DFT results

Formula  Space group  Case  Method  Remark  Hafnium-177 hyperfine interaction tensor eigenvalue closest to zero [MHz]  ¹⁷⁷Hf principal hyperfine coupling constant (middle by magnitude) [MHz]  Largest-magnitude principal value of the ¹⁷⁷Hf hyperfine tensor [MHz]
HfO2  Pca21  vacancy of O next to a vacancy of O, charge -1, spin 1/2, on the O site with 4 Hf at a mean 2.18 Å and the O site with 4 Hf at a mean 2.18 Å, about C1 symmetry, nucleus: Hf with 6 O at 2.03 to 2.20 Å, 3.32 Å from the atom with the most spin  HSE  hardly checked against measurements for such a metal; this charge is never the stable one; the electron may be partly the host's own; the orbital term is left out, and may be large; the isotropic part lacks core polarization  13.7  17.6  21.6